Crystal & Symmetry & System & Functional & Energy relative to the unstrained cell [meV/atom] & Uniaxial stress, positive in tension [GPa] \\
\hline
Y$_3$GaO$_6$ & Cmc2$_1$ & +1% uniaxial strain along [001], other dimensions held & MACE-MPA-0+D3(BJ) (machine-learned potential) & 1.206 & 2.848 \\
Mo2N & R-3m & +1.5% uniaxial strain along [0001], other dimensions held & MACE-MPA-0 (machine-learned potential) & 4.064 & 7.180 \\